Calculated properties

orthorhombic Pr2ZnSn4 (Pnma, #62) | r2SCAN meta-GGA | ω_p,mid/ω_p,max (principal values): 0.99 | flat-surface absorptance averaged over the solar spectrum: 38 % | T_vis (daylight, 10 nm thick film): 21 % | Q_LSP (−ε′/ε″) at 633 nm: 0.13 | reflectivity at 633 nm: 58 % | reflectance difference between polarizations at 633 nm: 2 points
rhombohedral SrCaSbBr (R3m, #160) | rev-vdW-DF2 | average volume per atom: 33.6 A^3/atom